First-principles data

Q: What does DFT-r2SCAN give for Pd5Sn3(221) surface (Cmmm) (slab: large)?
A: The H adsorption energy (r2SCAN) is -0.37 eV, the S adsorption energy (r2SCAN) is -0.83 eV and the r2SCAN adsorption energy of H relative to that of S is 0.46 eV.

Task: estimate the DFT-r2SCAN result for MoAl3 (Immm).
Answer: ΔEf -0.31 eV atom⁻¹

Q: What does r²SCAN+rVV10 give for rubidium chromate(010) surface (Pnma) (spin polarisation off)?
A: The surface energy per unit area is 0.39 J/m².

Task: estimate the RPBE result for Mg7In2(11-3) surface (C2/m).
Answer: DFT-RPBE adsorption energy Ead of molecularly adsorbed H2O -0.30 eV

Q: What does r²SCAN0 give for Ba7PtAl16O32 (P1)?
A: The ΔEf is -3.23 eV atom⁻¹.

Q: What does r²SCAN+rVV10 give for ZrTiAl(0001) surface (P6_3/mmc)?
A: The surface energy per unit area is 2.19 J/m².

Task: estimate the HSE06, as a correction to r²SCAN+rVV10 result for B3 beryllium telluride(110) surface (atoms: as cut, against: water).
Answer: ionization potential from the HSE06 hybrid functional 5.15 eV and EA (HSE06) 2.62 eV

Task: estimate the r²SCAN+U result for Fe38O39 (P-1).
Answer: maximum atomic magnetic moment μ_max 3.91 Bohr magnetons, net magnetization 0.00 T and energetic preference for ferromagnetism over the lowest-lying alternative ordering -35 meV per magnetic atom

Task: estimate the DFT-r2SCAN result for Hf8C5(01-12) surface (R-3m) (remark: on the Hf2C side of (01−12), next to Hf).
Answer: r2SCAN E_act for CH4_ads dissociation 0.65 eV, kinetic barrier to dissociative adsorption of CH4 gas with the r2SCAN meta-GGA 0.529 eV, r²SCAN co-adsorption energy of adjacent CH4 fragments -1.20 eV and r2SCAN TS energy for CH4 dissociation relative to the gas-phase molecule and clean surface 0.53 eV